{"formula": "Cs2CdO2 (cesium cadmium oxide)", "sg": "I4/mmm", "xc": "PBEsol+D3", "volume [Å³ per atom]": 25.7}
{"formula": "hcp Lu", "xc": "GGA-PBEsol", "remark": "without LO-TO splitting", "highest zone-center phonon [cm⁻¹]": 127}